Simulation summary

Ag2SiTe3 in P21/c, neutral silver vacancy (site 1 of 2), periodic cell with 24 atoms / HSE06 hybrid DFT / calculated widest band gap in the vicinity of the Fermi level 0.990 eV / calculated E_LUMO − E_HOMO 0.000 eV